DFT results

With PET-OMat-S (machine-learned potential), we obtain for Ga4Al4P5As3 [Cm] an elastic Debye temperature of 412.3 K.
With SevenNet-l3i5 (machine-learned potential), we obtain for Pb2YTaS6 [C2/m] a formation energy of -1.0 eV per atom.
With PW91, we obtain for A15 V3Si (+1% (001) biaxial strain) a density of states within about 0.2 eV of the Fermi level of 1.484 states/eV per atom.
Calculations on CeAg2As2 [P-3m1] (-1.5% biaxial strain parallel to (10-10), zero out-of-plane strain) with DFT-PBE (remark: without LO-TO splitting) yield a highest zone-center phonon of 178 cm⁻¹.